Relaxed structures from a DFT study of interstitial Ag in HfZrO4 (P21)

They can include metastable forms and reference structures, such as a clean host or a free molecule. Learned potentials proposed many of the starting structures, and made any amorphous part.

A periodic cell (AgHf16O64Zr16, atomic moments summing to 0.9 μB), relaxed in r2SCAN with forces of up to 0.13 eV/Å left:
97
Lattice="-0.0046 0 10.5321 10.0993 0 5.2652 -0.0023 10.1551 5.266" pbc="T T T"
O 2.185 0.671 1.875
Zr 1.199 2.518 2.411
Zr 3.898 0.031 2.76
O 2.9 3.164 3.358
O 0.22 1.264 3.841
O 5.254 1.261 3.865
O 0.17 6.341 3.902
O 0.221 3.804 4.055
O 2.885 0.699 4.549
O 7.901 0.754 4.539
O 2.886 5.774 4.628
Hf 3.875 2.509 5.113
Hf 1.201 0 5.424
Hf 6.229 0.023 5.434
Hf 1.181 5.065 5.449
O 2.225 3.299 5.965
O 7.295 3.258 5.951
O 2.224 8.276 6.011
O 9.962 1.241 6.413
O 4.872 6.35 6.447
O 4.894 1.309 6.48
O 4.904 3.82 6.66
O 2.227 0.803 7.108
O 7.249 0.728 7.171
O 7.212 5.75 7.188
O 2.149 5.764 7.218
Zr 1.212 2.556 7.735
Zr 6.28 2.57 7.708
Zr 1.179 7.617 7.746
Zr 6.254 7.628 7.696
Zr 8.964 0.014 8.023
Zr 3.88 5.074 8.027
Zr 3.873 0.171 8.126
Zr 8.929 5.052 8.055
O 7.977 3.234 8.609
O 2.943 3.261 8.592
O 2.915 8.336 8.575
O 7.939 8.286 8.579
O 5.232 6.362 9.049
O 0.216 1.24 9.082
O 5.302 1.314 9.15
O 0.209 6.348 9.157
O 0.242 3.794 9.335
O 5.292 3.844 9.312
O 0.214 8.889 9.324
O 5.296 8.9 9.281
O 7.937 0.714 9.822
O 2.88 5.823 9.839
O 7.918 5.807 9.811
O 2.888 0.94 9.857
Hf 3.924 7.617 10.205
Hf 8.966 2.518 10.354
Hf 3.928 2.622 10.381
Hf 8.89 7.599 10.406
Hf 6.234 0.004 10.672
Hf 6.291 5.048 10.679
Hf 1.194 5.091 10.723
O 2.248 3.321 11.245
O 7.289 3.25 11.23
O 2.173 8.317 11.211
O 7.26 8.395 11.233
O 5.016 6.373 11.595
O 4.877 1.292 11.725
O 9.929 1.269 11.721
O 9.917 6.342 11.75
O 4.931 3.821 11.947
O 9.941 3.801 11.93
O 9.95 8.868 11.937
O 4.896 8.961 11.911
O 7.195 0.685 12.435
O 7.289 5.793 12.437
O 2.033 5.65 12.515
Ag 3.487 7.48 12.896
Zr 6.268 2.528 13.009
Zr 6.295 7.598 12.988
Zr 0.934 7.642 13.052
Zr 8.89 0.028 13.338
Zr 8.961 5.071 13.345
Zr 3.882 4.961 13.388
O 7.977 3.233 13.864
O 7.967 8.328 13.855
O 2.438 8.904 14.149
O 5.379 6.271 14.435
O 5.25 3.762 14.619
O 0.027 8.883 14.636
O 5.177 8.899 14.569
O 7.959 5.794 15.102
Hf 8.977 2.514 15.62
Hf 8.925 7.622 15.599
Hf 3.898 7.567 15.653
Hf 1.305 10.049 15.855
Hf 6.263 5.062 15.959
O 7.232 8.335 16.444
O 9.846 6.366 17.027
O 9.916 3.789 17.175
O 4.87 8.896 17.17
O 9.871 8.916 17.176

A periodic cell (AgHf16O64Zr16, charge -1), relaxed in r2SCAN with forces of up to 0.14 eV/Å left:
97
Lattice="-0.0046 0 10.5321 10.0993 0 5.2652 -0.0023 10.1551 5.266" pbc="T T T"
Zr 1.248 2.669 2.546
Ag 1.705 0.032 2.687
O 3.27 1.926 2.915
O 2.437 3.887 3.736
O 0.158 6.266 3.813
O 0.211 1.285 3.954
O 5.443 1.25 3.973
O 0.017 3.776 4.087
O 7.958 0.645 4.619
O 2.962 0.362 4.751
Hf 3.749 2.395 4.891
Hf 1.299 4.924 5.293
O 7.213 3.241 5.939
O 2.122 8.255 5.853
O 2.159 3.046 5.989
O 4.834 6.359 6.444
O 4.799 1.296 6.46
O 9.898 1.261 6.478
O 4.854 3.846 6.678
O 2.142 5.632 7.117
O 7.18 0.677 7.215
O 7.165 5.735 7.155
O 2.076 0.621 7.296
Zr 1.168 7.51 7.611
Zr 6.153 2.554 7.714
Zr 6.235 7.556 7.712
Zr 1.147 2.517 7.767
Zr 3.863 0.022 8.05
Zr 8.861 5.029 8.054
Zr 3.851 5.07 8.067
Zr 4.183 10.143 8.093
O 2.978 8.1 8.511
O 2.87 3.192 8.646
O 7.862 3.192 8.609
O 7.931 8.246 8.579
O 0.152 1.235 9.141
O 5.201 1.273 9.128
O 0.162 6.309 9.085
O 5.225 6.322 9.132
O 0.168 3.778 9.34
O 5.206 3.793 9.348
O 5.312 8.852 9.325
O 0.158 8.861 9.352
O 7.921 0.704 9.822
O 2.834 5.761 9.835
O 7.843 5.768 9.81
O 2.822 0.71 9.968
Hf 8.897 7.531 10.348
Hf 3.824 7.619 10.328
Hf 3.849 2.528 10.409
Hf 8.875 2.511 10.398
Hf 1.136 5.075 10.691
Hf 6.163 5.08 10.698
Hf 1.128 10.088 10.828
Hf 6.233 10.148 10.751
O 7.205 3.274 11.247
O 2.127 8.251 11.22
O 7.206 8.287 11.208
O 2.171 3.28 11.288
O 4.953 1.256 11.681
O 9.908 6.261 11.669
O 4.823 6.375 11.723
O 9.834 1.23 11.788
O 4.805 3.837 11.938
O 9.91 3.753 11.935
O 9.778 8.79 11.863
O 4.842 8.905 11.922
O 2.146 5.803 12.406
O 7.182 5.759 12.444
O 7.182 0.665 12.468
Zr 6.185 2.571 12.989
Zr 1.175 7.569 13.016
Zr 6.218 7.624 12.967
Zr 8.903 5.04 13.289
Zr 8.906 10.136 13.317
Zr 3.837 5.171 13.364
O 2.891 8.366 13.834
O 7.909 3.2 13.872
O 7.919 8.309 13.86
O 5.239 6.364 14.397
O 5.257 8.91 14.548
O 5.125 3.798 14.553
O 0.151 8.81 14.566
O 7.874 5.772 15.078
O 2.836 6.038 15.089
Hf 8.912 2.507 15.649
Hf 8.904 7.564 15.604
Hf 3.88 7.682 15.615
Hf 6.167 5.041 15.946
Hf 1.082 10.068 15.879
Hf 6.255 10.131 15.921
O 7.251 8.322 16.476
O 9.868 6.324 16.974
O 9.883 3.808 17.194
O 9.893 8.843 17.219
O 4.904 8.883 17.157
Zr 8.866 10.122 18.606

A periodic cell (AgHf16O64Zr16, charge -3), relaxed in r2SCAN with forces of up to 0.26 eV/Å left:
97
Lattice="-0.0046 0 10.5321 10.0993 0 5.2652 -0.0023 10.1551 5.266" pbc="T T T"
O 0.011 1.308 1.161
O 2.194 0.651 1.982
Zr 1.2 2.529 2.513
Zr 3.89 0.06 2.91
O 2.959 3.223 3.371
O 5.264 1.349 3.937
O 0.191 1.37 3.936
O 0.236 6.425 3.898
O 0.324 3.947 4.045
O 7.923 0.588 4.549
O 2.88 0.768 4.637
O 2.885 5.803 4.596
Hf 3.934 2.584 5.158
Hf 1.143 0.051 5.415
Hf 1.223 5.136 5.506
O 2.216 3.303 6.002
O 7.256 3.54 5.988
O 2.174 8.336 5.968
O 4.941 1.298 6.541
O 4.809 6.392 6.543
O 4.877 3.839 6.73
O 7.707 1.399 6.807
O 2.158 0.731 7.212
O 2.197 5.81 7.238
O 7.177 5.842 7.282
Zr 1.166 2.581 7.806
Zr 6.359 2.59 7.793
Zr 1.179 7.673 7.757
Zr 6.24 7.679 7.769
Zr 3.893 0.023 8.044
Zr 8.959 5.2 8.036
Zr 3.903 5.116 8.121
O 8.034 8.264 8.539
O 2.895 3.274 8.646
O 2.971 8.298 8.611
O 7.982 3.45 8.675
O 0.172 1.291 9.139
O 5.187 1.305 9.169
O 0.266 6.35 9.198
O 5.266 6.391 9.183
O 0.397 8.9 9.222
O 0.183 3.819 9.403
O 5.269 3.858 9.401
O 5.292 8.962 9.371
O 2.872 0.774 9.851
O 2.887 5.783 9.894
O 8.005 5.777 9.896
Ag 8.296 0.419 10.318
Hf 8.985 7.625 10.339
Hf 3.884 2.604 10.387
Hf 8.984 2.899 10.383
Hf 3.879 7.642 10.373
Hf 1.212 0.021 10.684
Hf 1.158 5.087 10.732
Hf 6.266 5.141 10.754
Hf 6.296 10.094 10.891
O 7.19 8.146 11.082
O 2.171 8.353 11.208
O 2.229 3.305 11.281
O 7.288 3.384 11.322
O 4.775 1.337 11.816
O 9.877 1.38 11.762
O 4.868 6.372 11.78
O 9.935 6.387 11.777
O 9.91 8.902 11.813
O 4.705 8.857 11.87
O 4.896 3.84 11.969
O 9.973 3.911 12.014
O 7.128 0.637 12.498
O 7.177 5.721 12.527
O 2.165 5.796 12.496
O 6.717 9.691 12.92
Zr 6.254 2.573 13.048
Zr 1.2 7.67 12.978
Zr 6.261 7.66 13.009
Zr 8.744 10.019 13.176
Zr 8.926 0.026 13.348
Zr 3.891 5.096 13.345
Zr 8.913 5.167 13.446
O 8.229 7.888 13.678
O 7.957 3.183 13.944
O 2.856 8.34 13.898
O 5.229 6.396 14.428
O 5.261 3.88 14.647
O 0.228 8.94 14.553
O 5.094 8.876 14.652
O 7.93 5.81 15.173
Hf 8.91 7.736 15.584
Hf 3.827 7.596 15.664
Hf 8.805 2.455 15.795
Hf 6.222 5.197 16.022
Hf 5.923 10.133 16.002
O 7.063 8.178 16.452
O 9.899 6.4 17.009
O 9.962 8.932 17.202
O 9.921 3.82 17.266
O 4.776 8.925 17.251

A periodic cell (AgHf16O64Zr16, charge -3, atomic moments summing to 1.5 μB), relaxed in r2SCAN with forces of up to 0.21 eV/Å left:
97
Lattice="-0.0046 0 10.5321 10.0993 0 5.2652 -0.0023 10.1551 5.266" pbc="T T T"
O 2.197 0.655 1.985
Zr 1.203 2.52 2.51
Zr 3.91 0.07 2.92
O 2.957 3.222 3.368
O 5.272 1.361 3.945
O 0.223 6.427 3.898
O 0.249 1.402 3.975
O 0.315 3.951 4.045
O 7.933 0.652 4.519
O 2.906 0.765 4.647
O 2.88 5.8 4.593
Hf 3.939 2.592 5.147
Hf 1.194 0.047 5.435
Hf 1.214 5.139 5.503
O 2.219 3.308 6
O 7.252 3.562 5.971
O 2.179 8.34 5.978
O 10.089 1.285 6.427
O 4.808 6.404 6.543
O 4.927 1.324 6.568
O 4.868 3.872 6.696
O 7.671 1.434 6.821
O 2.18 0.72 7.223
O 2.185 5.821 7.237
O 7.173 5.836 7.284
Zr 6.307 2.654 7.737
Zr 1.184 2.574 7.803
Zr 1.17 7.686 7.775
Zr 6.242 7.685 7.782
Zr 8.946 5.175 8.047
Zr 3.952 0.028 8.064
Zr 3.886 5.134 8.121
O 2.916 3.269 8.638
O 2.949 8.32 8.627
O 8.023 8.291 8.56
O 7.978 3.406 8.687
O 0.21 1.296 9.152
O 5.269 1.325 9.215
O 0.26 6.36 9.202
O 5.253 6.392 9.181
O 0.333 8.928 9.248
O 0.194 3.825 9.392
O 5.267 3.873 9.373
O 5.303 8.956 9.365
O 2.906 0.776 9.855
O 2.876 5.787 9.887
O 7.996 5.774 9.887
Ag 8.351 0.327 10.303
Hf 8.974 7.628 10.348
Hf 3.9 2.607 10.39
Hf 9.023 2.847 10.38
Hf 3.886 7.647 10.371
Hf 1.232 0.023 10.686
Hf 1.159 5.084 10.737
Hf 6.271 5.129 10.748
Hf 6.346 10.086 10.927
O 7.157 8.072 11.091
O 2.151 8.338 11.201
O 2.233 3.305 11.272
O 7.279 3.316 11.283
O 4.769 1.338 11.834
O 9.905 1.364 11.781
O 4.856 6.359 11.775
O 9.925 6.379 11.782
O 9.943 8.873 11.821
O 4.673 8.858 11.859
O 4.898 3.835 11.955
O 9.966 3.896 11.998
O 7.123 0.656 12.481
O 7.17 5.674 12.528
O 2.157 5.797 12.498
O 6.627 9.696 12.942
Zr 6.265 2.574 13.045
Zr 1.189 7.675 12.98
Zr 6.247 7.654 12.994
Zr 8.689 10.021 13.044
Zr 3.887 5.095 13.338
Zr 8.934 0.044 13.368
Zr 8.915 5.155 13.434
O 8.192 7.896 13.681
O 7.97 3.204 13.935
O 2.849 8.341 13.896
O 5.222 6.398 14.421
O 5.262 3.891 14.635
O 0.223 8.947 14.559
O 5.084 8.874 14.687
O 7.934 5.809 15.169
Hf 8.916 7.691 15.581
Hf 3.815 7.596 15.665
Hf 8.807 2.466 15.787
Hf 6.212 5.219 16.005
Hf 5.926 10.132 16.034
O 7.086 8.191 16.464
O 9.891 6.386 17.015
O 9.936 8.941 17.187
O 9.921 3.806 17.262
O 4.781 8.924 17.266

A periodic cell (AgHf16O64Zr16, charge +1), relaxed in r2SCAN with forces of up to 0.11 eV/Å left:
97
Lattice="-0.0046 0 10.5321 10.0993 0 5.2652 -0.0023 10.1551 5.266" pbc="T T T"
Zr 1.167 2.629 2.422
Zr 4.11 0.045 2.762
O 2.857 3.269 3.374
O 0.139 1.321 3.89
O 5.294 1.29 3.885
O 0.158 6.333 3.86
O 0.168 3.812 4.029
O 2.897 0.682 4.598
O 7.921 0.711 4.619
O 2.828 5.825 4.555
Hf 3.858 2.519 5.103
Hf 1.173 5.003 5.375
O 2.163 3.201 5.95
O 7.232 3.256 5.971
O 2.199 8.35 5.955
O 9.965 1.237 6.488
O 4.844 1.264 6.476
O 4.833 6.341 6.478
O 4.845 3.799 6.672
O 2.156 5.644 7.143
O 2.147 0.72 7.239
O 7.183 0.712 7.206
O 7.181 5.773 7.18
Zr 1.202 7.364 7.642
Zr 6.207 2.551 7.748
Zr 6.238 7.592 7.746
Zr 1.166 2.567 7.766
Zr 3.886 0.003 8.062
Zr 3.893 5.063 8.1
Zr 8.879 5.089 8.07
Ag 1.51 9.852 8.275
O 2.963 8.155 8.541
O 2.888 3.235 8.625
O 7.909 3.258 8.626
O 7.934 8.294 8.632
O 5.227 1.262 9.132
O 0.133 6.334 9.105
O 0.189 1.262 9.155
O 5.241 6.335 9.155
O 0.182 3.807 9.336
O 5.266 8.897 9.318
O 5.214 3.796 9.353
O 0.028 8.917 9.506
O 2.849 0.719 9.784
O 7.88 0.76 9.839
O 2.814 5.826 9.809
O 7.877 5.806 9.836
Hf 3.827 2.505 10.392
Hf 8.921 2.54 10.363
Hf 3.853 7.616 10.357
Hf 8.907 7.601 10.381
Hf 1.149 5.102 10.692
Hf 6.2 5.068 10.706
Hf 6.223 10.149 10.727
Hf 1.131 10.154 10.9
O 2.183 3.367 11.217
O 2.181 8.352 11.242
O 7.252 3.289 11.253
O 7.237 8.354 11.254
O 4.95 1.281 11.714
O 4.82 6.334 11.729
O 9.912 6.271 11.686
O 9.848 1.27 11.795
O 4.846 3.792 11.944
O 9.905 3.784 11.921
O 4.855 8.876 11.92
O 9.885 8.795 11.977
O 2.446 1.002 12.237
O 7.188 0.673 12.488
O 2.128 5.771 12.459
O 7.186 5.774 12.456
Zr 6.254 2.572 12.987
Zr 1.182 7.591 13.041
Zr 6.189 7.603 12.995
Zr 8.875 5.037 13.322
Zr 3.849 5.073 13.326
Zr 8.886 0 13.373
Zr 8.816 10.116 13.356
O 7.958 3.209 13.893
O 2.889 8.319 13.874
O 7.867 8.315 13.903
O 5.21 6.336 14.399
O 5.226 3.801 14.592
O 0.179 8.872 14.64
O 5.231 8.882 14.594
O 7.868 5.78 15.092
Hf 3.871 7.604 15.619
Hf 8.921 2.521 15.657
Hf 8.865 7.568 15.661
Hf 1.175 10.143 15.909
Hf 6.241 10.142 15.948
Hf 6.187 5.054 15.965
O 7.243 8.35 16.525
O 9.879 6.347 17.002
O 9.872 3.812 17.183
O 4.886 8.882 17.187
O 9.928 8.88 17.308

A periodic cell (AgHf16O64Zr16, charge -2, atomic moments summing to 0.7 μB), relaxed in r2SCAN with forces of up to 0.28 eV/Å left:
97
Lattice="-0.0046 0 10.5321 10.0993 0 5.2652 -0.0023 10.1551 5.266" pbc="T T T"
O 0 1.29 1.167
O 2.189 0.65 1.985
Zr 1.206 2.524 2.51
Zr 3.89 0.064 2.915
O 2.957 3.227 3.367
O 5.269 1.349 3.946
O 0.177 1.371 3.933
O 0.228 6.415 3.889
O 0.313 3.935 4.051
O 7.922 0.596 4.57
O 2.884 0.779 4.639
O 2.885 5.802 4.59
Hf 3.93 2.598 5.145
Hf 1.18 0.047 5.429
Hf 1.221 5.137 5.501
O 2.213 3.304 6.003
O 7.252 3.552 5.982
O 2.168 8.335 5.973
O 4.815 6.406 6.535
O 4.938 1.319 6.552
O 4.869 3.864 6.705
O 7.7 1.422 6.836
O 2.168 0.724 7.223
O 2.189 5.82 7.234
O 7.179 5.843 7.275
Zr 6.315 2.655 7.746
Zr 1.178 2.58 7.808
Zr 1.17 7.68 7.766
Zr 6.246 7.683 7.77
Zr 8.947 5.174 8.045
Zr 3.913 0.032 8.055
Zr 3.892 5.137 8.118
O 8.029 8.274 8.549
O 2.908 3.274 8.642
O 2.949 8.312 8.623
O 7.972 3.403 8.69
O 0.187 1.29 9.152
O 5.248 1.323 9.191
O 0.265 6.352 9.198
O 5.263 6.398 9.177
O 0.343 8.922 9.245
O 0.191 3.818 9.397
O 5.27 3.871 9.374
O 5.284 8.961 9.37
O 2.901 0.773 9.858
O 2.886 5.787 9.889
O 8.001 5.766 9.891
Hf 8.978 7.614 10.342
Ag 8.31 0.328 10.368
Hf 3.893 2.614 10.386
Hf 9.019 2.846 10.387
Hf 3.879 7.641 10.377
Hf 1.226 0.019 10.686
Hf 1.166 5.081 10.734
Hf 6.27 5.127 10.748
Hf 6.28 10.098 10.886
O 7.187 8.145 11.078
O 2.155 8.356 11.206
O 2.231 3.303 11.279
O 7.28 3.318 11.295
O 4.768 1.341 11.831
O 9.901 1.367 11.77
O 4.877 6.371 11.771
O 9.932 6.383 11.779
O 9.904 8.898 11.827
O 4.696 8.864 11.87
O 4.9 3.842 11.956
O 9.962 3.897 11.997
O 7.135 0.636 12.493
O 7.189 5.702 12.519
O 2.168 5.806 12.491
O 6.718 9.696 12.903
Zr 1.187 7.673 12.978
Zr 6.269 7.662 12.999
Zr 6.259 2.578 13.051
Zr 8.749 10.047 13.14
Zr 3.894 5.103 13.334
Zr 8.932 0.031 13.385
Zr 8.922 5.148 13.435
O 8.213 7.915 13.696
O 7.968 3.176 13.944
O 2.848 8.347 13.894
O 5.23 6.404 14.419
O 5.265 3.886 14.634
O 0.224 8.936 14.56
O 5.095 8.883 14.658
O 7.935 5.806 15.165
Hf 8.923 7.677 15.585
Hf 3.815 7.595 15.655
Hf 8.812 2.463 15.802
Hf 6.213 5.211 16.004
Hf 5.894 10.138 16.022
O 7.095 8.212 16.449
O 9.9 6.385 17.013
O 9.922 8.947 17.185
O 9.922 3.807 17.266
O 4.775 8.924 17.255

A periodic cell (AgHf16O64Zr16, charge -2, atomic moments summing to 0.8 μB), relaxed in r2SCAN with forces of up to 0.19 eV/Å left:
97
Lattice="-0.0046 0 10.5321 10.0993 0 5.2652 -0.0023 10.1551 5.266" pbc="T T T"
Zr 1.289 2.685 2.541
Ag 1.689 0.034 2.64
Zr 4.173 0.014 2.822
O 3.354 1.99 2.911
O 2.455 3.905 3.763
O 0.159 6.268 3.813
O 0.233 1.28 3.964
O 5.46 1.254 3.991
O 0.012 3.781 4.101
O 7.965 0.632 4.617
O 2.943 0.394 4.743
Hf 3.759 2.403 4.891
Hf 1.3 4.925 5.307
O 2.121 8.267 5.848
O 7.213 3.243 5.938
O 2.162 3.044 5.999
O 4.8 1.294 6.467
O 9.901 1.261 6.471
O 4.83 6.363 6.451
O 4.858 3.845 6.681
O 2.147 5.628 7.117
O 7.184 0.682 7.2
O 7.169 5.746 7.161
O 2.069 0.614 7.292
Zr 1.145 7.532 7.626
Zr 6.163 2.544 7.709
Zr 6.221 7.566 7.717
Zr 1.149 2.511 7.768
Zr 3.862 0.027 8.043
Zr 8.87 5.022 8.054
Zr 3.844 5.069 8.065
O 2.986 8.113 8.521
O 2.876 3.187 8.641
O 7.866 3.19 8.604
O 7.925 8.246 8.576
O 0.15 1.232 9.138
O 5.202 1.273 9.123
O 0.152 6.295 9.099
O 5.225 6.32 9.134
O 0.174 3.77 9.341
O 5.208 3.793 9.349
O 5.3 8.86 9.32
O 0.128 8.832 9.385
O 7.919 0.708 9.822
O 2.832 5.757 9.834
O 7.841 5.753 9.807
O 2.821 0.713 9.95
Hf 8.893 7.52 10.341
Hf 3.82 7.62 10.319
Hf 3.854 2.525 10.404
Hf 8.881 2.504 10.392
Hf 1.131 5.076 10.695
Hf 6.163 5.076 10.702
Hf 1.12 10.087 10.817
Hf 6.242 10.145 10.758
O 7.21 3.269 11.248
O 2.127 8.254 11.219
O 7.177 8.261 11.194
O 2.184 3.294 11.278
O 4.969 1.261 11.666
O 9.894 6.242 11.67
O 4.821 6.374 11.723
O 9.833 1.224 11.789
O 9.712 8.757 11.823
O 9.911 3.739 11.945
O 4.813 3.843 11.938
O 4.834 8.905 11.918
O 2.146 5.808 12.41
O 7.181 0.664 12.47
O 7.177 5.749 12.451
Zr 6.183 2.571 12.994
Zr 1.175 7.577 13.017
Zr 6.216 7.624 12.964
Zr 8.906 5.033 13.288
Zr 8.943 10.116 13.317
Zr 3.839 5.177 13.372
O 2.894 8.371 13.828
O 7.914 3.191 13.871
O 7.909 8.287 13.863
O 5.24 6.368 14.404
O 5.253 8.914 14.545
O 5.145 3.813 14.56
O 0.151 8.81 14.555
O 7.871 5.755 15.083
O 2.828 6.054 15.09
Hf 8.887 7.55 15.613
Hf 3.869 7.69 15.62
Hf 8.916 2.502 15.655
Hf 1.082 10.067 15.892
Hf 6.259 10.133 15.916
Hf 6.167 5.045 15.958
O 7.239 8.323 16.48
O 9.868 6.323 16.983
O 9.871 3.806 17.18
O 9.888 8.839 17.224
O 4.895 8.89 17.152
Zr 8.868 10.121 18.605

A periodic cell (AgHf16O64Zr16, charge +2, atomic moments summing to 0.9 μB), relaxed in r2SCAN with forces of up to 0.16 eV/Å left:
97
Lattice="-0.0046 0 10.5321 10.0993 0 5.2652 -0.0023 10.1551 5.266" pbc="T T T"
O 2.183 0.696 1.862
Zr 1.311 2.49 2.439
O 2.902 3.287 3.305
O 0.137 1.193 3.738
O 5.204 1.278 3.837
O 0.193 6.371 3.871
O 0.092 3.789 4.051
O 7.862 0.736 4.497
O 2.8 0.789 4.487
O 2.833 5.814 4.538
Hf 3.851 2.558 5.045
Hf 6.198 0.019 5.394
Hf 1.139 5.072 5.392
O 7.171 3.226 5.878
O 2.153 3.27 5.888
O 2.193 8.338 5.949
O 10.057 1.381 6.164
O 4.809 1.285 6.436
O 4.838 6.352 6.455
O 4.771 3.841 6.603
O 2.142 0.699 7.123
O 7.209 5.806 7.141
O 7.163 0.686 7.227
O 2.107 5.774 7.151
Ag 8.669 2.243 7.393
Zr 1.181 2.546 7.661
Zr 5.958 2.588 7.716
Zr 1.186 7.599 7.722
Zr 6.209 7.615 7.71
Zr 3.814 5.129 8.045
Zr 3.87 10.153 8.036
Zr 8.915 5.202 8.095
O 2.876 3.248 8.551
O 2.869 8.34 8.595
O 7.925 8.294 8.599
O 7.68 3.408 8.7
O 0.091 1.265 8.921
O 5.169 1.278 9.101
O 0.167 6.335 9.125
O 5.208 6.357 9.113
O 0.199 3.814 9.262
O 5.16 3.84 9.291
O 5.24 8.897 9.31
O 0.137 8.815 9.368
O 7.859 0.725 9.811
O 2.797 0.772 9.764
O 2.811 5.839 9.795
O 7.877 5.874 9.824
Hf 3.828 2.555 10.329
Hf 3.856 7.629 10.335
Hf 8.888 2.529 10.404
Hf 8.909 7.656 10.361
Hf 1.168 10.144 10.649
Hf 6.18 0 10.684
Hf 1.162 5.074 10.677
Hf 6.202 5.086 10.666
O 2.187 3.31 11.206
O 7.2 3.29 11.189
O 2.195 8.373 11.214
O 7.272 8.434 11.275
O 9.896 1.248 11.62
O 4.812 1.282 11.696
O 4.833 6.369 11.708
O 9.875 6.372 11.713
O 4.824 3.831 11.882
O 9.877 3.809 11.901
O 4.838 8.903 11.886
O 9.93 8.92 11.945
O 7.169 0.738 12.411
O 2.155 5.814 12.415
O 7.17 5.808 12.412
Zr 6.153 2.562 12.94
Zr 1.193 7.633 12.978
Zr 6.151 7.611 12.95
Zr 3.855 5.119 13.302
Zr 8.901 5.134 13.267
Zr 3.816 10.145 13.294
Zr 8.822 9.865 13.441
O 7.891 3.289 13.733
O 7.89 8.166 13.927
O 2.877 8.337 13.871
O 5.222 6.354 14.382
O 5.224 3.82 14.545
O 0.165 8.895 14.577
O 5.229 8.893 14.561
O 7.912 5.732 15.095
Hf 8.876 2.531 15.303
Hf 3.87 7.604 15.614
Hf 8.892 7.529 15.688
Hf 6.207 5.067 15.93
Hf 1.197 10.107 15.898
O 7.246 8.386 16.506
O 9.9 6.333 17.021
O 4.847 8.887 17.171
O 9.912 8.857 17.186
O 9.919 3.857 17.25
Zr 8.86 10.112 18.494

A periodic cell (AgHf16O64Zr16, charge +1), relaxed in r2SCAN with forces of up to 0.15 eV/Å left:
97
Lattice="-0.0046 0 10.5321 10.0993 0 5.2652 -0.0023 10.1551 5.266" pbc="T T T"
O 2.159 0.758 1.917
Zr 1.165 2.589 2.452
O 2.889 3.233 3.329
O 5.233 1.159 3.742
O 0.088 6.452 3.846
O 0.21 1.321 3.889
O 0.2 3.891 4.061
O 2.889 0.465 4.491
O 7.9 0.764 4.558
Hf 3.868 2.182 4.896
Hf 0.874 5.3 5.376
Hf 1.148 0.04 5.477
Ag 3.314 4.487 5.777
O 2.163 2.657 5.915
O 7.304 3.301 5.986
O 2.236 8.441 6.005
O 4.887 1.288 6.425
O 9.908 1.316 6.479
O 4.826 6.384 6.496
O 5.077 3.927 6.898
O 7.228 0.701 7.176
O 2.071 5.779 7.194
O 7.213 5.851 7.187
O 2.082 0.544 7.28
Zr 1.177 7.652 7.75
Zr 6.238 7.651 7.724
Zr 1.204 2.528 7.758
Zr 6.293 2.531 7.779
Zr 3.838 10.049 7.934
Zr 8.884 5.131 8.032
Zr 3.869 0.025 8.066
Zr 8.941 0.036 8.069
Zr 3.917 5.158 8.272
O 2.907 3.284 8.595
O 7.96 3.294 8.63
O 2.956 8.192 8.558
O 7.925 8.379 8.616
O 0.187 1.304 9.146
O 5.237 1.291 9.114
O 0.186 6.379 9.148
O 5.306 6.375 9.208
O 0.196 3.845 9.338
O 0.215 8.928 9.328
O 5.255 8.874 9.315
O 5.229 3.836 9.449
O 2.855 0.771 9.834
O 7.911 0.802 9.807
O 2.865 5.838 9.906
O 7.927 5.83 9.866
Hf 8.877 7.724 10.344
Hf 3.87 2.544 10.389
Hf 8.955 2.579 10.375
Hf 3.894 7.664 10.399
Hf 1.168 0.044 10.698
Hf 6.259 0.033 10.68
Hf 1.151 5.112 10.717
Hf 6.254 10.129 10.693
Hf 6.254 5.104 10.753
O 2.198 3.314 11.234
O 2.175 8.335 11.216
O 7.285 3.305 11.26
O 7.212 8.354 11.254
O 4.872 1.274 11.691
O 9.853 1.308 11.773
O 4.837 6.364 11.771
O 9.785 6.465 11.775
O 9.988 3.882 11.908
O 4.861 8.902 11.937
O 9.922 8.943 11.916
O 4.881 3.814 11.992
O 7.216 0.722 12.432
O 2.134 5.793 12.473
O 7.181 5.787 12.515
Zr 6.257 2.546 13
Zr 6.222 7.627 13.041
Zr 1.211 7.679 12.991
Zr 8.924 0.048 13.32
Zr 3.85 5.081 13.298
Zr 8.912 5.101 13.37
O 7.965 3.261 13.874
O 2.918 8.364 13.876
O 7.949 8.351 13.876
O 5.172 6.318 14.432
O 0.2 8.937 14.589
O 5.264 8.903 14.583
O 5.264 3.724 14.651
O 2.637 6.024 15.006
O 7.902 5.84 15.116
Hf 8.941 2.569 15.63
Hf 3.88 7.677 15.615
Hf 8.935 7.651 15.632
Hf 6.251 5.053 15.994
O 7.267 8.39 16.498
O 9.9 6.388 17.007
O 4.903 8.884 17.142
O 9.913 3.853 17.199
O 9.91 8.92 17.185
